DFT results

Formula	Symmetry	Functional	Wavelength of the dip in reflectivity [nm]	Reflectance R(λ_dip) [%]
orthorhombic AuBaSi3Sr	Fmmm	r2SCAN meta-GGA	730	38
hexagonal InN2SbTi4	P-6m2	r2SCAN meta-GGA	560	51
tetragonal Ca2MgPt3Si4	P-4m2	r2SCAN meta-GGA	400	31
Sc2HfAlN	P4/mmm	r2SCAN meta-GGA	410	53
tetragonal Na4Pb	I4/m	r2SCAN meta-GGA	520	52
Hf2Rh9Sn	P4/mmm	r2SCAN meta-GGA	510	51
orthorhombic Hf5MgPd6	Immm	r2SCAN meta-GGA	390	28
cubic IrRuScSn	F-43m	r2SCAN meta-GGA	520	42